DFT results

r2SCAN on HSE06 geometries run on diamond cubic silicon, gold-nitrogen pair (Au(Si)–N(Si)), net charge -1, electron spin 1/2, roughly Cs local symmetry finished: combined contribution of all gold atoms to the net spin magnetisation = 0.20 electrons, combined contribution of all nitrogen atoms to the net spin magnetisation = 0.01 electrons, combined contribution of all silicon atoms to the net spin magnetisation = 0.80 electrons